DFT results

The Fe_Ga-Ca_Ga complex in wurtzite GaN (charge 0, spin 2, about Cs symmetry, nucleus: Ga with 4 N at 1.94 to 1.97 Å, 3.16 Å from the atom with the most spin, mean of 2 alike) was studied in PBEsol on HSE06 geometries, where its quadrupole coupling eQVzz/h of ⁶⁹Ga equals 8.06 MHz and its net spin on the atom (in its Voronoi cell) equals 0.011 electrons.
The Re_Ga defect in monoclinic Ga2O3 (charge +1, spin 3/2, on the Ga site with 6 O at a mean 2.00 Å, about Cs symmetry, nucleus: Ga with 4 O at 1.82 to 1.89 Å, 3.37 Å from the atom with the most spin) was studied in DD-PBE0 on HSE06 geometries, where its quadrupole coupling eQVzz/h of ⁶⁹Ga equals 20.2 MHz and its net spin on the atom (in its Voronoi cell) equals 0.005 electrons.